Simulation summary

Crystal	Space group	System	Functional	Remark	Result
fluorine–nitrogen-vacancy complex in the vicinity of the Si(001)–Si3N4 interface	-	3.7 Å into the amorphous Si3N4 from interface 1	r²SCAN	one site in one model; a metastable level in HSE06; the same calculation in HSE06 missed its lab check	transition level above valence band of Si (+2/+1) 0.60 eV
Ag atom dissolved interstitially in amorphous Ir45Ta55	-	relaxed from the largest voids, mean over sites	r²SCAN	not checked against measurements; a learned potential made the glass; other atoms move most in some hops	solution energy at the easiest hop's saddle (against bulk Ag) 3.55 eV
the reaction N2H4* → NH2NH* + H* on Ir(111) precovered with 1.9 acac per nm²	-	1.61 nm² cell, acac: acetylacetonate	RPBE//rev-vdW-DF2	not checked against measurements	reaction energy (each species adsorbed separately) 0.25 eV
a free-standing (100) film of 6 cation layers cut from polar orthorhombic (Pca21) Hf0.5Zr0.5O2	-	polar axis c, Hf and Zr in alternate planes, 1×2 cell, bare, doped with 2 Dy for Hf and 1 O vacancy per 51 Å² cell, dopants in the middle layers	r²SCAN+rVV10	not checked against measurements; the doped film is only metastable; the k-mesh can miss a band edge; 4f levels left out	ionisation energy (face with the higher vacuum level before doping) 7.42 eV; ionisation energy (face with the lower vacuum level before doping) 7.65 eV; electron affinity (face with the higher vacuum level before doping) 3.38 eV; electron affinity (face with the lower vacuum level before doping) 3.60 eV; calculated band gap (counting any surface states) 4.05 eV
amorphous InGaZnO_x (In/Ga/Zn molar ratio 1/3/6)	-	Zn atom (bonded to 4 O; to 3 O without the defect; 2.56 Å from the defect) at interstitial H (charge -1; as a hydroxyl; nearest metals Zn at 2.6 Å, Zn at 2.6 Å, Zn at 2.6 Å, Ga at 2.7 Å and Zn at 2.7 Å)	HSE06 on r²SCAN geometries	such values missed their lab check; a learned potential made the glass; metals trap two of the electrons, and in HSE06 such forms are almost never as stable as charge +1; includes a lasting rearrangement of the glass	quadrupole coupling C_Q of ⁶⁷Zn 18.8 MHz
a-GaZnO (Ga:Zn = 1:2)	-	H on metal at interstitial H (charge -1)	r²SCAN	such values missed their lab check, which had only other elements; a learned potential made the glass; some sites include a lasting rearrangement of the glass; most sites probably have a lower form	size of the quadrupole coupling C_Q of ²H (mean over the 16 sites where it's bonded to 2 Zn) 0.062 MHz
interstitial H near the interface of amorphous SiO2 on β-Ga2O3(-201)	-	1.6 Å into the amorphous SiO2 from interface 2, bonded to 1 O at charge +1, bonded to 1 Ga at charge -1, Fermi level at the VBM of β-Ga2O3, against H2 molecules	HISS	one site in one model; not converged with the cell's size; its depth differs with its charge; not checked against measurements	formation energy (charge +1) -4.25 eV
α-SiO2 (cristobalite) (101) functionalized with 4.9 NH2 groups per nm²	-	etch step (*O)2SiF2 + HCl(g) → (*O)SiClF2 + *OH (HCl breaking the Si-O back bond; once the site has reacted with 1 HF), 1.63 nm² cell	rev-vdW-DF2//r²SCAN+rVV10	r2SCAN+rVV10 missed its lab check on barriers; a proton is already shared or passed in the adsorbed state; the surface is metastable, as it has a lower form	activation barrier (from the adsorbed state) 1.56 eV; overall barrier (largest rise from any state to a later one) 1.56 eV
SiMe3Cl adsorbed on bare 4H-SiC(11-20)	-	coverage 0.93 per nm², intact	r²SCAN+rVV10	this method missed its lab check; at best metastable, as a reacted form is lower in r2SCAN+rVV10	adsorption energy (negative if bound) -0.89 eV
a-InGaO (In:Ga = 1:1)	-	O atom (bonded to 1 In and 2 Ga at 1.87 to 2.14 Å), defect-free, quenched sample 6	LAK on r²SCAN geometries	such values missed their lab check; a learned potential made the glass	quadrupole coupling C_Q of ¹⁷O 5.51 MHz
Cl-terminated Si0.5Ge0.5(100)-(2×1) with one Cl per dimer atom	-	etch step (*Si)2(*SiCl)GeCl + HCl(g) → (*Si)(*SiCl)GeCl2 + *SiH (HCl breaking the Ge-Si back bond), at the Ge that starts bonded to Cl at 2.16, Si at 2.40, Si at 2.41 and Si at 2.46 Å, whose 2.41 Å bond breaks, 1.22 nm² cell	r²SCAN+rVV10	one random arrangement of the alloy	Ge-Cl distance at the transition state (a bond that the reaction forms) 2.52 Å; Si-H distance at the transition state (a bond that the reaction forms) 1.88 Å; Cl-H distance at the transition state (a bond that the reaction breaks) 1.46 Å; Ge-Si distance at the transition state (a bond that the reaction breaks) 2.86 Å; lower bound on the transition state's imaginary frequency 577 cm-1
reaction Sc(N(CH3)2)3(g) + SiH3CH3(g) → ScSi(s) + 3 CH3NCH2(g) + 5/2 H2(g) + CH4(g)	-	-	rev-vdW-DF2	this method missed its lab check, putting depositions too far uphill	electronic reaction energy 2.36 eV; reaction free energy with each gas at 1 bar (200 °C) -0.84 eV; reaction free energy with each gas at 1 bar (300 °C) -1.42 eV; reaction free energy with each gas at 1 bar (400 °C) -1.99 eV
O-site C near the a-SiO2/a-InGaZnO4 interface	-	1.7 Å into the amorphous InGaZnO4 from interface 1	HSE06	one site in one model; shallow levels aren't counted; includes a wider rearrangement of the stack; its depth differs with its charge	stable charge across the gap of amorphous InGaZnO4 6 e
isolated Ge adatom on Cl-terminated Si(100)-(2×1) (one Cl per dimer atom)	-	-	r²SCAN+rVV10	a lower site may have been missed; the adatom is metastable, as it's lower once it enters or rearranges the surface	distance to the nearest Si atom (at its lowest site) 2.51 Å; height above the clean surface's outermost atom (at its lowest site) -2.00 Å; Bader charge (at its lowest site) 0.10 e; magnitude of its Hirshfeld spin moment (at its lowest site) 0.00 μB
a-GaZnO (Ga:Zn = 1:5)	-	Zn atom (bonded to 4 O; 3.82 Å from the defect) at interstitial H (charge -1; as H on metal; nearest metals Zn at 1.6 Å, Zn at 1.6 Å, Zn at 2.8 Å, Zn at 2.9 Å and Zn at 3.2 Å)	r²SCAN	such values missed their lab check; a learned potential made the glass; usually not the lowest form at this charge; includes a lasting rearrangement of the glass	quadrupole coupling C_Q of ⁶⁷Zn 18.7 MHz; field-gradient asymmetry η 0.74
amorphous In-Ga oxide (In:Ga = 1:5)	-	O atom (bonded to 3 Ga; 3.85 Å from the defect) at interstitial H (charge -1; as a hydroxyl; nearest metals Ga at 2.5 Å, Ga at 2.5 Å, Ga at 2.6 Å, Ga at 2.6 Å and Ga at 3.0 Å)	r²SCAN	not checked against measurements; a learned potential made the glass; metals trap two of the electrons, and in HSE06 such forms are almost never as stable as charge +1; without the cell's charged background, about 0.2 eV higher per unit of positive charge; with the core hole its sign may differ	initial-state O 1s binding-energy shift (relative to its element's mean in the defect-free film) 0.37 eV; initial-state O 1s binding-energy shift (relative to the same atom without the defect) 0.09 eV
B-O bond-breaking step in the etching of borosilicate glass by aqueous F⁻ (cluster model B(OH)2-OSi(OH)3)	-	4 further explicit waters, etchant at 1 mol/L, associative path	LC-ωPBE-D3(BJ)/SMD//B3LYP-D4	this method missed its lab check	Gibbs energy of the reactant complex relative to the separated reactants (25 °C) 10.4 kJ/mol; Gibbs energy of the first transition state relative to the separated reactants (B-F forms, 25 °C) 23.7 kJ/mol; Gibbs energy of the intermediate relative to the separated reactants (adduct, 25 °C) -8.0 kJ/mol; Gibbs energy of the second transition state relative to the separated reactants (B-O breaks, 25 °C) 61.3 kJ/mol; Gibbs energy of the product complex relative to the separated reactants (25 °C) 3.4 kJ/mol
the reaction Co(CH2CHCH2)(CO)3* + H* → Co(CO)3* + CH3CHCH2* on Co(0001)	-	-	harmonic transition-state theory on optB88-vdW//rev-vdW-DF2	the same calculation in rev-vdW-DF2 missed its lab check on barriers; a ligand is bound by another atom than usual	log10 of the forward rate constant in s⁻¹ (200 °C, per site at unit coverages) 1.2; log10 of the forward rate constant in s⁻¹ (300 °C, per site at unit coverages) 3.3; log10 of the forward rate constant in s⁻¹ (400 °C, per site at unit coverages) 4.9; log10 of the backward rate constant in s⁻¹ (300 °C, per site at unit coverages) 1.1
reaction TiBr4* → TiBr3* + Br* on Al-terminated γ-TiAl(110) precovered with 17.5 Al per nm²	-	1.37 nm² cell	harmonic transition-state theory on rev-vdW-DF2	this method missed its lab check on clean surfaces' barriers; may be too fast, as any rise to the separated fragments isn't counted	log10 of the forward rate constant in s⁻¹ (200 °C) 11.2; log10 of the forward rate constant in s⁻¹ (300 °C) 11.5; log10 of the forward rate constant in s⁻¹ (400 °C) 11.7; log10 of the reaction probability per collision from the gas (300 °C) 0.0
the gas-phase protolysis SiFI3 + HI → SiI4 + HF	-	-	PW6B95-D3(BJ)//ωB97X-D3(BJ)	the same calculation in ωB97M-V missed its lab check on activation energies	activation enthalpy at 298 K (from separated reactants, singlet path) 176.3 kJ/mol
HfN	Fm-3m	Os migration by the interstitial mechanism	r²SCAN	-	Bader charge of Os (in the lowest state) -1.58 e; magnetic moment of Os (in the lowest state) 0 μB; relaxation volume (in the lowest state) 28.7 Å³; shortest Os-N distance (in the lowest state) 1.95 Å; shortest Os-Hf distance (in the lowest state) 2.38 Å
diffusion of the pair of substitutional Mn and a vacancy on Ru sites along the Σ5 (310)[001] symmetric tilt grain boundary in CsCl-type RuAl	-	-	RPBE	not checked against measurements; a path might leave an antisite behind	migration barrier (along [1-30]) 3.64 eV; migration barrier in the easiest direction minus the bulk's -0.94 eV; migration barrier in the easiest direction minus the bulk's, plus the segregation energy -1.93 eV
polar orthorhombic (Pca21) HfO2 with Y on 12.5% of the cation sites and compensating vacancies on 3.12% of the O sites	-	(111) film at -2% biaxial strain, one quasi-random Hf28Y4O62 cell, lowest unconstrained path found for polarization reversal in 32 formula units	HSE06 on r²SCAN+rVV10 geometries	not checked against measurements	switching barrier 61.0 meV per formula unit
reaction Si3H8* → SiH3SiH2* + SiH3* on Ni/Si-terminated NiSi(111) precovered with 1.9 acac per nm²	-	1.54 nm² cell, acac: acetylacetonate	r²SCAN+rVV10//rev-vdW-DF2	the same calculation in rev-vdW-DF2 missed its lab check on clean surfaces' barriers; the surface itself rearranges; only an estimate, as no saddle converged	reverse activation barrier from the separately adsorbed products 1.84 eV; energy of the transition state relative to the gas-phase reactant -0.08 eV